Simulation summary

With DD-RSH-CAM, we obtain for the In$_{Ti}$ defect in tetragonal perovskite BaTiO$_3$ (remark: the perfect host is probably unstable at 0 K; this charge state isn't settled) a distance from the In atom to its nearest neighbour, O (charge 0) of 2.12 Å, a displacement of the In atom from the lattice site (charge 0) of 0.09 Å, a distance from the In atom to its nearest neighbour, O (charge -1) of 2.12 Å and a displacement of the In atom from the lattice site (charge -1) of 0.10 Å. With HSE06, we obtain for In on Y's site in cubic Y2O3 (Ia-3) (on the 8a site with 6 O neighbours at a mean 2.28 Å) (remark: this charge state isn't settled) a distance from the In atom to its nearest neighbour, O (charge +2) of 2.09 Å, a displacement of the In atom from the lattice site (charge +2) of 0.35 Å, a distance from the In atom to its nearest neighbour, O (charge 0) of 2.23 Å, a displacement of the In atom from the lattice site (charge 0) of 0.00 Å, a distance from the In atom to its nearest neighbour, O (charge -2) of 2.61 Å and a displacement of the In atom from the lattice site (charge -2) of 0.34 Å. With HSE06, we obtain for the In$_{Ge}$ defect in rutile GeO$_2$ a distance from the In atom to its nearest neighbour, O (charge 0) of 2.02 Å, a displacement of the In atom from the lattice site (charge 0) of 0.09 Å, a distance from the In atom to its nearest neighbour, O (charge -1) of 2.06 Å and a displacement of the In atom from the lattice site (charge -1) of 0.00 Å. Calculations on In on W's site in WO3 (P21/c) with HSE06 (remark: this charge state isn't settled) yield a distance from the In atom to its nearest neighbour, O (charge +1) of 2.03 Å, a displacement of the In atom from the lattice site (charge +1) of 0.40 Å, a distance from the In atom to its nearest neighbour, O (charge 0) of 2.01 Å, a displacement of the In atom from the lattice site (charge 0) of 0.48 Å, a distance from the In atom to its nearest neighbour, O (charge -3) of 2.06 Å and a displacement of the In atom from the lattice site (charge -3) of 0.10 Å. Calculations on In on Mg's site in MgO (Fm-3m) with r²SCAN (remark: this charge state isn't settled) yield a distance from the In atom to its nearest neighbour, O (charge 0) of 2.26 Å and a displacement of the In atom from the lattice site (charge 0) of 0.00 Å. With r²SCAN, we obtain for the In$_{Y}$ defect in YAG (Y$_3$Al$_5$O$_{12}$) (Ia$\bar{3}$d, No. 230) a distance from the In atom to its nearest neighbour, O (charge +1) of 2.19 Å, a displacement of the In atom from the lattice site (charge +1) of 0.26 Å, a distance from the In atom to its nearest neighbour, O (charge 0) of 2.24 Å and a displacement of the In atom from the lattice site (charge 0) of 0.00 Å. Calculations on the In$_{Hf}$ defect in HfO$_2$ (Pca2$_1$, No. 29) with HSE06 (remark: this charge state isn't settled) yield a distance from the In atom to its nearest neighbour, O (charge +1) of 2.03 Å, a displacement of the In atom from the lattice site (charge +1) of 0.29 Å, a distance from the In atom to its nearest neighbour, O (charge -1) of 2.08 Å, a displacement of the In atom from the lattice site (charge -1) of 0.06 Å, a distance from the In atom to its nearest neighbour, O (charge -3) of 2.14 Å and a displacement of the In atom from the lattice site (charge -3) of 0.23 Å. With HSE06, we obtain for the In$_{Sr}$ defect in cubic SrTiO$_3$ (Pm$\bar{3}$m, No. 221) a distance from the In atom to its nearest neighbour, O (charge +1) of 2.26 Å, a displacement of the In atom from the lattice site (charge +1) of 0.46 Å, a distance from the In atom to its nearest neighbour, O (charge -1) of 2.80 Å and a displacement of the In atom from the lattice site (charge -1) of 0.01 Å. Calculations on the In$_{Be}$ defect in wurtzite BeO (P6$_3$mc, No. 186) with DD-RSH-CAM yield a distance from the In atom to its nearest neighbour, O (charge -3) of 2.19 Å, a displacement of the In atom from the lattice site (charge -3) of 0.21 Å, a distance from the In atom to its nearest neighbour, O (charge -5) of 2.17 Å and a displacement of the In atom from the lattice site (charge -5) of 0.29 Å.